Computed values

1. diamond cubic Si in Fd-3m, C on Si's site next to a vacancy of Si, charge +1, C3v symmetry, local vibrational mode: the only one, 2-fold degenerate: PBEsol at r²SCAN's lattice harmonic wavenumber for a supercell of 64 lattice sites with single-k-point sampling 721 cm^-1
2. a-SiO2 surface at a coverage of 4.1 OH/nm², band of the bend of OH bonded to Si (the 4th highest in wavenumber of 4 such; 4 modes per cell) at the reacting site before the step O-H* + HfCl4 → O-HfCl3* + HCl, slab model with a cell area of 1.5 nm²: rev-vdW-DF2 (remark: such values missed their lab check in r2SCAN+rVV10; one small patch, and a learned potential made the glass) harmonic freq. (intensity-weighted avg.) 861 cm^-1